Computed values

FePtNi2 in P-6m2, (11-20) surface, 3.9 Å film by PBE → work function φ 4.7 eV